Computed values

When AgInSeTe (space group I2₁2₁2₁) (temperature: 900, bands: hse06, carriers: holes, doping: 19) is calculated with strained cells' levels (r²SCAN, without spin-orbit coupling), the holes' deformation potential is 2.6 eV. We ran strained cells' levels (r²SCAN, without spin-orbit coupling) on HfRu₂Si (space group Fm3̄m) (temperature: 900, bands: hse06, carriers: holes, doping: 19) and found that its holes' deformation potential is 3.1 eV. We ran strained cells' levels (r²SCAN, without spin-orbit coupling) on CuScTe₄Tl₂Zn (space group R3m) (temperature: 600, bands: hse06, carriers: holes, doping: 19) and found that its holes' deformation potential is 2.7 eV. We ran strained cells' levels (r²SCAN, without spin-orbit coupling) on AuGa₅Te₈ (space group P4̄2m) (temperature: 600, bands: hse06, carriers: holes, doping: 19) and found that its holes' deformation potential is 2.2 eV.